Computed values

| Crystal | Symmetry | Method | Result |
|---|---|---|---|
| RbPaGeO5 | C2/c | r2SCAN shifted to the HSE06 gap + spin-orbit coupling | refractive index at 589 nm (at 14° from a) 1.78; refractive index at 589 nm (along b) 1.81; refractive index at 589 nm (at 12° from c) 1.84 |
| Ba₂S₈Ti₃ | #12 | r2SCAN+rVV10 | gap slope with pressure -33.6 meV/GPa; calculated gap slope with log volume 1.82 eV; calculated least direct gap slope with log volume 1.81 eV; hydrostatic bulk modulus 54.1 GPa |
| ReSTe | #216 | DFT (r2SCAN) | electron effective mass 0.40 m_e |
| Ge₂Ni₃Sc | #191 | DFT (r2SCAN) | absorption of a small sphere in water (400 to 700 nm) 15 μm²/μm³; absorption of a small sphere in water (700 to 1350 nm) 6.6 μm²/μm³ |